Simulation summary

compound & space group & system & functional & remark & result \\
\hline
cubic perovskite CsHgF3 & Pm-3m & -3.6% biaxial strain in the (111) plane & GLLB-SC & - & computed lowest direct band-gap energy E_dir 4.469 eV \\
TaZnBi & I4/mmm & - & DFT-PBEsol & without LO-TO splitting & highest optical phonon frequency at Γ 182 cm-1 \\
AlTiB4 & No. 191 & superlattice, 2/2 stacking & DFT-PBEsol & - & E_form -0.6 eV per atom \\
Ba2CN2Cl2 & No. 12 & - & DFT-PBEsol & - & E_form -1.6 eV per atom \\
GaCoZnSc & No. 216 & - & DFT-PBEsol & - & E_form -0.3 eV per atom \\
ordered BaGaTa0.5Nb0.5O5 & No. 2 & (001) plane strained biaxially by +2.4% & PET-OMAD-S (machine-learned potential) & - & E(ε) − E(0) 7.400 meV per atom; average in-plane normal stress (+ tensile, − compressive) 3.553 GPa \\
LiO & No. 136 & - & DFT-PBEsol & - & wavenumber of the lowest-lying optical phonon at the Brillouin zone centre (negative if imaginary) 115.6 cm-1 \\
GaInMnTe4 & No. 82 & - & DFT (LDA) & not the ground state & total magnetic moment per atom 0.7 Bohr magnetons per atom \\
HgZr2N & No. 63 & - & DFT-HSE06 & - & computed band-gap energy 0.0 eV \\
TiAlN2 & P4/mmm & - & RPA@r2SCAN & - & mixing energy relative to AlN and TiN in the Fm-3m structure 184.9 meV per atom \\
ordered CdSn0.5Ge0.5As2 & No. 121 & - & PET-MAD-S 1.6 (machine-learned potential) & - & Hill shear modulus 26.59 GPa; polycrystalline Young's modulus (Hill) 69.07 GPa; C11 78.16 GPa; C12 45.28 GPa; C13 45.88 GPa; C33 85.43 GPa \\
PbGe4SSe4 & No. 160 & - & DFT-PBEsol & - & crystallographic density D_x 6.228 g/cc; mean nearest-neighbour (NN) spacing 2.714 Å; cell length a 3.960 Å; lattice parameter c 49.82 Å; mean bond length between the Pb site and its 3 nearest neighbours 2.808 Å \\
BaAg2TiF8 & P2/m & -1.5% biaxial strain in the (100) plane & r2SCAN+rVV10 & - & computed band-gap energy 2.0 eV \\
ordered Cs0.5Rb1.5SbF5 & No. 38 & - & DFT (LDA) & - & electron effective mass 1.31 m0 \\
Sn3HfO8 & P-4m2 & at 2.5 GPa & rMGGAC & - & computed band-gap energy 3.7 eV \\
Sb2SSe2 & No. 12 & - & r2SCAN+D3(BJ) & - & highest zone-center phonon frequency of the computed cell 224.9 cm-1 \\
GaAlMgO4 & No. 74 & - & BEEF-vdW & - & mixing energy relative to MgAl2O4 and MgGa2O4 in the Fd-3m structure 8.103 meV per atom \\
LuScAs2O8 & I-4 & - & mBEEF & - & electron effective mass 1.10 m0 \\
MgZnO2 & P4/nmm & -3% biaxial strain in the (001) plane & DFT-r2SCAN & - & volume 9 Å³ per atom \\
ordered Li0.5Na0.5AlS2 & No. 82 & cell parameters taken from LiAgAl2S4 & DFT-r2SCAN & without LO-TO splitting & highest optical phonon frequency at Γ 460 cm-1 \\
NiAs-type MgTe & P63/mmc & - & DFT-PBEsol & - & wavenumber of the lowest-lying optical phonon at the Brillouin zone centre (negative if imaginary) 94.09 cm-1; mean electronic dielectric constant ε_∞ 9.041; directionally averaged long-wavelength refractive index 3.007; optical birefringence (extraordinary minus ordinary) 0.031 \\
InTmGd & No. 194 & - & DFT (LDA) & doubtful: it includes the strain energy of another functional's geometry & mixing energy relative to Tm2In and Gd2In in the P63/mmc structure -45.55 meV per atom \\
AlCuPtTi & No. 216 & - & BLYP & - & E_form -0.8 eV per atom \\
ScCuGeS4 & No. 82 & - & DFT-r2SCAN & doubtful & reciprocal of the direction-averaged inverse hole effective mass 2.620 m0 \\